Calculated properties

At the PBE+D3(BJ) level, tetragonal ZrS₂ in I4₁/amd, No. 141 shows an energy relative to the P42/nmc structure of -64.17 meV/atom. According to DFT-PBE, cubic HfO₂ (remark: doubtful: it includes the strain energy of another functional's geometry) has an energy relative to the P42/nmc structure of 35.38 meV/atom. At the DFT-PBE level, HfS2 in Pa-3 shows an energy relative to the P42/nmc structure of 14.07 meV/atom. At the DFT (LDA) level, 1T-ZrSe2 in P-3m1 (remark: doubtful: it includes the strain energy of another functional's geometry) shows an energy relative to the P42/nmc structure of -227.1 meV/atom. According to DFT-r2SCAN, anatase TiO₂ in I4₁/amd, No. 141 (remark: doubtful: it includes the strain energy of another functional's geometry) has an energy relative to the P42/nmc structure of -130.3 meV/atom. According to DFT-PBE, beta-NaBH₄ in P4₂/nmc, No. 137 (initially P4̄21c) has an energy relative to the P42/nmc structure of 0.000 meV/atom. At the PET-OMAD-S (machine-learned potential) level, 1T-GeS₂ in P3̄m1, No. 164 (remark: doubtful: it includes the strain energy of another functional's geometry) shows an energy relative to the P42/nmc structure of 14.12 meV/atom. According to RPBE, rutile-type ZrO₂ in P4₂/mnm, No. 136 (remark: doubtful: it includes the strain energy of another functional's geometry) has an energy relative to the P42/nmc structure of -26.69 meV/atom.